First-principles data

compound; space group; functional; calculated VBM–CBM gap [eV]
ordered Mg0.25Cd0.25Zn0.5O; Pm; PBEsol+U; 0.81